Simulation summary

We ran r²SCAN on NbMoS$_4$ (R3m, #160) and found that its minimum plasma frequency over polarization directions is 1.15 eV, its middle principal plasma frequency normalised by the highest is 1, its solar absorptivity of a planar surface is 66 %, its T$_{vis}$ (daylight, 10 nm thick film) is 46 %, its plasmonic quality factor −ε$_1$/ε$_2$ at 633 nm is 0.00 and its reflectivity R(λ = 633 nm) is 33 %.

We ran GGA-PBEsol on CaNi$_2$Ge$_2$ (I4/mmm, #139) (wavelength: 633, thickness: 10) and found that its minimum plasma frequency over polarization directions is 5.26 eV, its middle principal plasma frequency normalised by the highest is 0.99, its reflectivity R(λ = 633 nm) is 42 %, its plasmonic quality factor −ε$_1$/ε$_2$ at 633 nm is 0.06, its CIE 1976 lightness (L*) is 70 and its colour coordinate a* is 2.

When Sr2BiO4 (Pbam) is calculated with r²SCAN, the minimum plasma frequency over polarization directions is 1.20 eV, the middle principal plasma frequency normalised by the highest is 0.53, the solar absorptivity of a planar surface is 83 %, the T$_{vis}$ (daylight, 10 nm thick film) is 87 %, the plasmonic quality factor −ε$_1$/ε$_2$ at 633 nm is 0.00 and the reflectivity R(λ = 633 nm) is 14 %.